| crystal | space group | case | method | remark | result |
|---|---|---|---|---|---|
| Ca2Pt2Pd2P3 | I-4m2 | - | GGA-PBEsol | without LO-TO splitting | highest zone-center phonon frequency 411 cm⁻¹ |
| PdRh8 | I4/mmm | neutral interstitial boron, 27-atom host supercell | r2SCAN-L | - | density of states within about 0.4 eV of the Fermi level 1.468 states/eV per atom |
| As2B5PSb2(010) surface | Imm2 | 5.2 Å thick | HSE | doubtful | work function 5.36 eV |
| AlRh5Ti4 | P4/mmm | - | r²SCAN | - | volume 14.4 Å³ per atom |
| NaAg2AsO4 | I-42m | (100) surface, 7.4 Å film | HISS | - | ionization potential 7.34 eV |
| Li2CrF6 | P42/mnm | Pd substituting for Li, 1 in 8 | GGA-PBEsol | - | net spin moment of the cell 11 μB; largest spin moment on one atom 2.005 μB |
| In8P7As | Pmmm | neutral In vacancy (site 3 of 4), 32-atom cell | LDA | - | density of states within about 0.4 eV of the Fermi level 0.538 states/eV per atom |
| Ni4Ti(110) surface | I4/m | 7.9 Å thick | HSE | doubtful: it includes the strain energy of another functional's geometry | surface energy 2.27 J/m² |
| InGaAl2P4 | I-42m | (100) surface, 5.6 Å film | r2SCAN+rVV10 | - | ionization potential 5.55 eV |
| AuPt4 | - | (101) film, approx. thickness: 10 Å, orientation: {531} (parent cubic basis), substitution: Pd for outermost Pt | PBEsol+DMFT | - | largest lasting moment of a d shell in the paramagnet 0.080 μB; largest instantaneous moment of a d shell 0.712 μB; mass enhancement of the quasiparticles 1.019 |
| Al5AsNP3(010) surface | Imm2 | 7.5 Å thick | TASK | - | electron affinity 3.57 eV |
| Ca2Pd3Sn2 | R3m | - | r2SCAN+SOC | - | density of states within about 0.4 eV of the Fermi level 0.506 states/eV per atom |
| LaMoO4 | I4_1/amd | - | r²SCAN | - | formation energy -2.81 eV per atom |
| ordered Ge0.125Si0.875 | Pmma | - | HSEsol | - | theoretical widest gap near the Fermi level 1.005 eV; theoretical gap between filled and empty levels 1.005 eV |
| FeMn3 | - | (0001) film, approximately 12 Å in thickness, {0001}-oriented in the parent hexagonal frame, tin in place of the outermost iron | r²SCAN | - | density of states within about 0.2 eV of the Fermi level 1.058 states/eV per atom |
| AuLa8Pb2Pt5 | Fmm2 | - | r2SCAN+rVV10+SOC | doubtful: it includes the strain energy of another functional's geometry | energy of mixing from La4Au3Pb and La4Pt3Pb in the Pmm2 structure 3.913 meV/atom |